Computed values

Q: What does DFT (PBEsol) give for Si2CGe (space group Pmn21)?
A: The lattice constant a is 3.378 Å, the lattice constant b is 7.177 Å, the lattice constant c is 4.875 Å, the density is 3.957 g/cm³, the mean distance to the nearest neighbour is 2.020 Å and the shortest distance from C to its first shell of neighbours is 1.912 Å.

Task: estimate the MACE-MPA-0+D3(BJ) (machine-learned potential) result for InScAl2S6 (space group Cm, no. 8).
Answer: lowest optical phonon at the zone centre (negative if imaginary) 45.92 cm⁻¹